bare (111)-oriented copper surface, C atom (bonded to 3 C, and to Cu of the surface) of intact adsorbed benzaldehyde, surface concentration Γ = 1.14 nm⁻² by PBEsol ΔSCF on r2SCAN+rVV10 geometries (remark: its lab check passed, but had no case like this) => EB(C 1s) (EF = 0, calibrated to one experimental line) 284.65 eV
elementary step Mo(NH3)(CO)4* → Mo(NH3)(CO)3* + CO* on the Mo/N termination of β-Mo2N(001) by r2SCAN+rVV10//rev-vdW-DF2 (remark: the same calculation in rev-vdW-DF2 missed its lab check; only an estimate, as no saddle converged) => activation barrier relative to the adsorbed reactant 0.40 eV
aqueous Si–N cleavage of the Si(NH2)3-NH2 cluster model of SiN_x with water as the reactant and HF as the promoter, with 3 extra explicit water molecules and 1 M etchant, via an associative route by LC-ωPBE-D3(BJ)/SMD//B3LYP-D4 (remark: this method missed its lab check; the change with temperature is unreliable; ωB97M-V's Si-N barriers are far below those from measured etch rates) => per-bond log10 TST rate (rate in s⁻¹) for 1 M etchant at T = 80 °C 4.2
Σ9 (110) twist grain boundary in fcc Rh by DFT-r2SCAN (remark: not checked against measurements) => Griffith work of fracture to the crystal's plain, relaxed surfaces 3.53 J m⁻², Griffith work of fracture of the perfect crystal on the boundary planes 5.21 J m⁻²
solid Mg(C2H12B2N)2(thf) (C2H12B2N has SMILES [BH3-][N+]([BH3-])(C)C), molecular crystal, space group Cc, 2 formula units per primitive cell by r2SCAN-D4//rev-vdW-DF2 (remark: the same calculation in rev-vdW-DF2 missed its lab check on differences between like compounds) => magnitude of the static lattice energy (vibrations neglected) 104.6 kJ mol⁻¹, latent heat of sublimation at 298 K, estimated by subtracting 2RT from the static energy 99.6 kJ mol⁻¹, change in D4 dispersion energy on sublimation (static, gas minus crystal) 62.7 kJ mol⁻¹
InGaZnO4 (space group P2/m), Cr on Ga's site, Ga and Zn ordered in rows, charge 0, spin 3/2, about Cs symmetry, nucleus: In with 6 O at 2.16 to 2.25 Å, 3.67 Å from the atom with the most spin by r2SCAN on HSE06 geometries (remark: the isotropic part lacks core polarization) => isotropic part of the ¹¹⁵In hyperfine interaction 16.4 MHz, ¹¹⁵In dipolar hyperfine coupling T (A∥ = A_iso + 2T) 0.83 MHz
hydroxylated (-111) surface of monoclinic HfO2 with 2.3 terminal OH/nm² and 2.3 bridging OH/nm², band of the O-H stretch of hydrogen-bonded OH bonded to two Hf (one mode per cell) at the reacting site before the step O-H* + SiMe3Cl → O-SiMe3* + HCl, cell covering 1.3 square nanometres by r2SCAN+rVV10 (remark: not checked against measurements) => out-of-plane IR intensity per cell 38 km/mol
the reaction Ru(acac)3* → Ru(CH3C(O)CHC(CH2)O)(acac)2* + H* on Ru(0001) precovered with 12.6 Si per nm², 1.59 nm² cell, acac: acetylacetonate by harmonic transition-state theory on optB88-vdW//rev-vdW-DF2 (remark: the same calculation in rev-vdW-DF2 missed its lab check on clean surfaces' barriers; the surface itself rearranges; an adsorbed state may be short-lived; the layer has a lower arrangement that the search missed; the barrier may be far too high, as the path may not begin at the reactant's lowest pose; the layer rearranges into a lower form than its reference; the search may have missed a lower arrangement of the layer; only an estimate, as no saddle converged; may be too fast, as any rise to the separated fragments isn't counted) => 200 °C forward rate constant, log10(k/s⁻¹) 7.8, 300 °C forward rate constant, log10(k/s⁻¹) 8.4, 400 °C forward rate constant, log10(k/s⁻¹) 8.8